DFT results

10^19.1 cm⁻³ Si in AlGaN with 81% Al, grown at 1050 °C and Δμ(N) = −0.3 eV; HSE (32% exact exchange) defect energies with charge neutrality (remark: the most electrons that any dose of the donor gives); log10 doping limit (cm⁻³): 16.03
AcSi2(20-21) (P6/mmm, hexagonal); DFT (PBE); work function: 3.6 eV
ScNbO4 (P-1, triclinic); r²SCAN, with faces that a learned potential relaxed and DFT didn't; energy of formation of a 5 nm nanocrystal based on surface slabs optimised with an ML potential instead of DFT: -3.157 eV per atom
GaInSb2 (strain: −1.7%); golden rule with model ε(q) on k·p from HSE with spin-orbit coupling, exact exchange interpolated by composition; log10 of the phononless electron Auger coefficient: -27.18 cm⁶/s
ThSb2 (P4/nmm, tetragonal); r²SCAN+rVV10; calculated density: 8.94 g/cc; E_compound − E_competing phases: -65 meV atom⁻¹; cohesive energy: 4.94 eV per atom; total DOS at the Fermi energy: 0.34 per eV per atom
CsYCdTe3 (Cmcm); r²SCAN+rVV10; net spin moment: 0.0 μB/atom
TcO2 (P2_1/c, monoclinic), NM calculation; r2SCAN meta-GGA; calculated density: 6.83 g/cc; cohesive energy: 5.61 eV per atom; total DOS at the Fermi energy: 0.514 per eV per atom; vs measured: TcO2 (P21/c): density 6.9 g/cm³
Pt5In12 (Cmmm, orthorhombic); DFT (PBE); enthalpy of formation: -0.4 eV per atom